DFT results

(111) face of bare iridium, ordered monolayer of the thiol C7H8S (R-SH → RS* + ½ H2, R = benzyl), areal density 3.93 nm⁻², 2-molecule supercell by optB88-vdW on rev-vdW-DF2 geometries (remark: not checked against measurements; noisy by about 0.05 eV) → work function Φ of the uncoated substrate 5.78 eV
bare Al(111), ordered monolayer of the phosphonic acid C4H11O3P (R-PO(OH)2 → RPO3H* + ½ H2, R = butyl), 4.15 molecules per nm², 2 per cell by optB88-vdW on rev-vdW-DF2 geometries (remark: not checked against measurements; noisy by about 0.05 eV) → work function Φ of the uncoated substrate 4.21 eV
(110) face of bare copper, ordered monolayer of the carboxylic acid C5H10O2 (R-COOH → RCOO* + ½ H2, R = butyl), areal density 4.46 nm⁻², 2-molecule supercell by rev-vdW-DF2 (remark: not checked against measurements) → work function Φ of the uncoated substrate 4.72 eV